crystal & symmetry & system & functional & remark & calculated band gap [eV] & observed \\
\hline
SnGe3Si2N8 & Pm & -1.6% biaxial strain in the (001) plane & HSE06@PBE & - & 3.58 & - \\
CuInF4 & C2/m & - & PBE0 & doubtful: the step to a band edge, which was taken from another method's bands, may not hold here & 1.41 & - \\
CdZnS2 & P3m1 & P3m1 order with 38% unlike pairs & HSE06@PBE & - & 2.27 & - \\
BAlP2 & P-4m2 & +1.5% shear strain between [110] and [001] & PBE & - & 0.70 & - \\
C & Fd-3m & -2% biaxial strain in the (001) plane & GW (G0W0 from PBE) & - & 5.31 & unstrained C (diamond, Fd-3m): band gap = 5.47 eV (300 K) \\
In2AlN3 & P-3m1 & - & PBE+D3 & - & 0.94 & - \\
In2AlP3 & P3m1 & - & HSE06 & - & 2.10 & - \\
GeSiO4 & P21 & +1.6% uniaxial strain along [001], other dimensions held & PBEsol & - & 4.14 & - \\
Mg2CdZnO4 & C2/m & - & HSE06@PBE & - & 3.48 & - \\
SnBi & Cmce & - & revTPSS & - & 0.00 & - \\
WMo3Ni4 & P-6m2 & - & LDA & - & 0.00 & - \\
MoSSe & - & two-dimensional structure & r2SCAN & - & 1.79 & - \\